Crystal, Symmetry, Theory, Result
CuGaZrTe3, P21/m, r2SCAN+rVV10, elastic constant (C11) 48.6 GPa; elastic constant (C12) 19.9 GPa; elastic constant (C13) 34.0 GPa; elastic constant (C22) 77.1 GPa; elastic constant (C23) 17.7 GPa; elastic constant (C33) 56.2 GPa
P2O3, P2_1, r2SCAN+rVV10, elastic constant (C46) 3.7 GPa
V2Mo3, R-3m, DFT (r2SCAN), elastic constant (C11) 360 GPa; elastic constant (C12) 170 GPa; elastic constant (C13) 202 GPa; elastic constant (C33) 318 GPa; elastic constant (C44) 117 GPa; elastic constant (C14) 31.3 GPa
Ga2(HPO3)3, P6_3/m, DFT (r2SCAN), elastic constant (C11) 43.7 GPa; elastic constant (C12) 18.8 GPa; elastic constant (C13) 16.5 GPa; elastic constant (C33) 170 GPa; elastic constant (C44) 25.5 GPa
BiSnF7, P2_1/c, DFT (r2SCAN), elastic constant (C11) 76.9 GPa; elastic constant (C12) 21.8 GPa; elastic constant (C13) 37.8 GPa; elastic constant (C22) 51.4 GPa; elastic constant (C23) 34.8 GPa; elastic constant (C33) 87.0 GPa
Y5Co2O12, P1, r2SCAN+U, elastic constant (C45) 0.2 GPa; elastic constant (C46) 1.0 GPa; elastic constant (C56) 8.0 GPa
Ba4TeSe2S, Imma, r2SCAN+rVV10, elastic constant (C44) 15.3 GPa; elastic constant (C55) 15.3 GPa; elastic constant (C66) 39.7 GPa
Ge2MoO6, C2/c, r2SCAN+U, elastic constant (C46) -6.7 GPa
La3RhZn, Fmmm, DFT (r2SCAN), elastic constant (C11) 71.9 GPa; elastic constant (C12) 40.3 GPa; elastic constant (C13) 43.8 GPa; elastic constant (C22) 54.5 GPa; elastic constant (C23) 52.1 GPa; elastic constant (C33) 84.2 GPa
CsSr2Cr2F11, I4/mmm, r2SCAN+U, elastic constant (C11) 58.2 GPa; elastic constant (C12) 32.6 GPa; elastic constant (C13) 46.3 GPa; elastic constant (C33) 93.4 GPa; elastic constant (C44) 13.7 GPa; elastic constant (C66) 31.5 GPa
Mn2Si, Pnma, DFT (r2SCAN), elastic constant (C11) 182 GPa; elastic constant (C12) 144 GPa; elastic constant (C13) 75.1 GPa; elastic constant (C22) 289 GPa; elastic constant (C23) 74.6 GPa; elastic constant (C33) 266 GPa
ErCu2In, Fm-3m, DFT (r2SCAN), elastic constant (C11) 144 GPa; elastic constant (C12) 76.6 GPa; elastic constant (C44) 57.5 GPa